* monoclinic C₆H₆N₂O₄S [Cc], [001]–[010] shear strain: +2.25%: revM06 theoretical band gap 5.72 eV
* W2S3Se [R3m]: HSE06+D3(BJ) theoretical band gap 0.78 eV
* tetragonal Ta₂RuCo [P4/mmm]: WC theoretical band gap 0.00 eV
* rhombohedral CaS₂C₂O₆F₆ [R3̄], biaxial ε∥ = -1.2%, (0001) plane: GW (G₀W₀@HSE06) theoretical band gap 10.69 eV